{"formula": "double perovskite Ba2O6SbY", "xc": "r2SCAN, averaged at 300 K, over all directions", "mean hole mass [mₑ]": 2.19}